Calculated properties

transition-state theory on HSE06-D3(BJ)//r²SCAN+rVV10 gives H2 adsorbed on a full inhibitor layer of ethanethiol (bound by EtSH + OH* → C2H5S* + H2O; 4.5 per nm²) on OH-terminated amorphous Al2O3 (7.2 OH nm⁻²) (1.11 nm² supercell, gas pressure 10 Pa) (remark: r2SCAN+rVV10 missed its lab check on layers' densities and losses; one patch of a glass that a learned potential made; the slab has a lower form) a log₁₀ of the equilibrium fractional surface coverage of the undissociated molecule at 250 °C, reactions excluded of -7.8.
HSE06 on r²SCAN geometries predicts that an O atom (bonded to 1 In and 3 Zn; 3.93 Å from the defect) at an O vacancy holding two H (charge 0; as two H on metals; the missing O was bonded to 3 In and 1 Zn; nearest metals Zn at 1.9 Å, In at 2.1 Å, In at 2.2 Å, In at 2.7 Å and Zn at 3.2 Å) in a-InZnO (In:Zn = 1:1) (remark: such values missed their lab check; a learned potential made the glass; the sign means little, as η is near 1) has an oxygen-17 quadrupolar coupling C_Q of 2.72 MHz.
ωB97M-V//PBE0-D3(BJ) predicts that the gas-phase reaction Ge(iPr-fmd)2 → Ge(iPr-fmd) + iPr-fmd (iPr-fmd: N,N'-diisopropylformamidinato) (remark: not checked against measurements) has a BDE at 298 K of 304.8 kJ/mol, a ΔG (298 K, 1 bar) of 237 kJ/mol, a ΔG (500 K, 1 bar) of 189 kJ/mol and a ΔG (700 K, 1 bar) of 141 kJ/mol.
r2SCAN gives a defect pair of P substituting for Si and H in an interstitial position in alpha-quartz silica (charge 0, C1 symmetry, local vibrational mode: the 2nd highest of 6, a bend or wag of H across its bond to P) a fractional contribution of the defect's hydrogen atom to the kinetic energy of the mode of 0.91, a mode kinetic energy fraction on O at 1.60 Å from the defect's P of 0.06 and a vibration angle of the defect's H atom with respect to the c-axis of 26 °.